DFT results

Within HSE12, the (110) Co4Ga3Ge surface (P4/mmm) (4.0 Å thick) is found to have a density of states within about 0.2 eV of the Fermi level of 0.127 states/eV per atom, a spin polarisation near the Fermi level of 53.11 % and a largest spin moment on one atom of 1.819 μB.

Within r2SCAN, rubidium hexaiodostannate(IV) (P21/c) is found to have a formation energy of -1.18 eV per atom.

Within MS-PBEl, Cd4SnGe3As8 (C2) is found to have a volume of 26.5 Å³ per atom.

Neutral lead on the magnesium site (site 3 of 3) in Mg3Pb4S3Se4 (R3m) (pure-element reservoirs, 42-atom supercell) was studied in r2SCAN, where its formation energy equals 1.70 eV.

Within HSE06@PBE, a two-dimensional crystal of Sb4Se3Te3 (Cm) (2-layer-thick film) (remark: doubtful) is found to have an electron affinity of 4.57 eV.

Within r2SCAN, NbCuAl (I4mm) is found to have a lattice constant a of 2.885 Å, a lattice constant c of 10.59 Å, a density of 6.911 g/cm³, a mean distance to the nearest neighbour of 2.592 Å and a shortest distance between two atoms of 2.505 Å.

The (101) surface of LiBiF4 (I41/a) (4.8 Å film) was studied in HSE03, where its theoretical smallest direct gap equals 6.315 eV.

Within r2SCAN+rVV10, NaScS2 (R-3m) is found to have a theoretical smallest direct gap of 2.815 eV.

Within optPBE-vdW, a germanium-for-nickel substitution in dinickel boride (I4/mcm) (1 of 16 replaced) is found to have a density of states within about 0.4 eV of the Fermi level of 0.563 states/eV per atom.

Within MS1, the (11-20) BaSr2Cu surface (R-3m) (8.7 Å thick) (remark: doubtful: it includes the strain energy of another functional's geometry) is found to have a surface energy of 0.44 J/m².

Within r2SCAN, Sr2FeTaO6 (P21/c) (remark: not the ground state) is found to have a largest spin moment on one atom of 4.081 μB.

Pb5SSe4 (I4/m) was studied in PBEsol, where its lowest optical phonon at the zone centre (negative if imaginary) equals 22.01 cm⁻¹.